Calculated properties

r2SCAN+rVV10 predicts that a single Al atom adsorbed on Cu(111) at a biaxial strain of −3% has a distance to the nearest Cu atom (at its lowest site) of 2.41 Å, a height above the clean surface's outermost atom (at its lowest site) of 1.92 Å, a Bader charge (at its lowest site) of 0.90 e, a magnitude of its Hirshfeld spin moment (at its lowest site) of 0.00 μB and an energy in the hcp hollow less that in the fcc hollow of 0.030 eV.

GGA-PBEsol gives a single Co adatom on two layers of pseudomorphic Cu on Rh(111) (remark: the added element's arrangement is assumed) a distance to the nearest Cu atom (at the easiest hop's saddle) of 2.28 Å, a height above the clean surface's outermost atom (at the easiest hop's saddle) of 1.61 Å, a Bader charge (at the easiest hop's saddle) of 0.11 e and a magnitude of its Hirshfeld spin moment (at the easiest hop's saddle) of 2.04 μB.